DFT results

We ran optPBE-vdW on a (110) slab of Ta$_{4}$Ir$_{5}$Zn intermetallic [P4/mmm] (t$_{film}$ = 8.1 Å) and found that its N(E) within ~0.2 eV of E$_{F}$ is 0.765 states/eV per atom.
We ran r²SCAN on CaRuAsF [P4/nmm] and found that its average volume per atom is 17 Å³/atom.